Simulation summary

Formula, Symmetry, Method, Result
Rb2YCu3F12 (rubidium yttrium copper fluoride), C2, DFT (r2SCAN), electron effective mass at 6° from the normal to the ab plane 8.9 m_0; electron effective mass at 6° from the a axis 31 m_0
Mg2AsPO7, Cm, DFT (r2SCAN), electron effective mass me* at 7° to [10−1] 0.47 m_0; electron effective mass at 24° from the normal to the ab plane 0.54 m_0; conduction-band effective mass along b 0.56 m_0
Pd(NO3)2·2H2O, P2_1/c, r²SCAN+rVV10, conduction-band effective mass along b 2.2 m_0; a-axis electron effective mass 3.9 m_0
BaMo(PO4)2, P-3, r²SCAN+U, mn* parallel to the (001) plane 7.1 m_0; me*[001] 25 m_0
MnWO4 (manganese tungsten oxide), P2_1/c, r²SCAN+U, me*[001] 0.32 m_0; conduction-band effective mass along b 0.54 m_0; me* (⊥ bc) 6.9 m_0
Rh2O3(II)-type Cr2O3, -, r²SCAN+U, a-axis electron effective mass 2.0 m_0; conduction-band effective mass along b 3.7 m_0; me*[001] 18 m_0
Rb2Ni3S4 (rubidium nickel sulfide), P6_3/mmc, DFT (r2SCAN), mn* parallel to the (001) plane 1.3 m_0; me*[001] 1.5 m_0
TlC6OF5, P-1, r²SCAN+rVV10, electron effective mass me* at 28° to [110] 0.60 m_0; electron effective mass me* at 21° to [1−10] 0.67 m_0; effective mass mn* for electrons 6° away from the c axis 0.92 m_0
C17H11MnN5S2, C2/c, r²SCAN+rVV10, effective mass mn* for electrons 5° away from the c axis 0.84 m_0; conduction-band effective mass along b 3.1 m_0; effective electron mass at 5° to the a* axis 5.4 m_0
chalcopyrite AgAlSe2, -, DFT (r2SCAN), mn* parallel to the (001) plane 0.18 m_0; me*[001] 0.17 m_0
BaHf2O5 (barium hafnium oxide), C2/m, DFT (r2SCAN), conduction-band effective mass along b 0.77 m_0; effective electron mass at 20° to the a* axis 1.3 m_0; effective mass mn* for electrons 20° away from the c axis 2.3 m_0
Lu2CBr2, R-3m, r²SCAN+rVV10, mn* parallel to the (001) plane 0.34 m_0; me*[001] 11 m_0